{"compound": "InGaAlSb3", "space_group": "Cm", "system": "uniaxial strain ∥ [001]: +1.5%", "method": "HSE06", "lowest zone-centre optic mode frequency (negative when imaginary) [cm⁻¹]": 52.30}
{"compound": "ordered Ba0.5Sr0.5Zn", "space_group": "R3m", "method": "WC", "lowest zone-centre optic mode frequency (negative when imaginary) [cm⁻¹]": 63.32}
{"compound": "Cr2Rh3", "space_group": "I4/mmm", "method": "PET-OMat-S (machine-learned potential)", "lowest zone-centre optic mode frequency (negative when imaginary) [cm⁻¹]": 106.2}
{"compound": "AgCuPdSn", "space_group": "Pmmm", "method": "PET-OMat-S (machine-learned potential)", "lowest zone-centre optic mode frequency (negative when imaginary) [cm⁻¹]": 46.36}